DFT results

gas-phase dissociation InH3(NMe3) → InH2(NMe3) + H
functional: CCSD(T)//ωB97X-D3(BJ)
remark: not checked against measurements
BDE(0 K): 3.20 eV

HCHO* → HCO* + H* on Al/Rh-terminated RhAl(110)
functional: harmonic transition-state theory on rev-vdW-DF2
remark: this method missed its lab check on barriers
lg(k<sub>fwd</sub>/s⁻¹) at 200 °C: 10.0
lg(k<sub>fwd</sub>/s⁻¹) at 300 °C: 10.6
lg(k<sub>fwd</sub>/s⁻¹) at 400 °C: 11.1
log10 of the reverse rate constant in s⁻¹ at 300 °C, per site at unit coverages: 7.1
log10 of the fraction of gas-phase collisions with the surface that lead to reaction at 300 °C: 0.0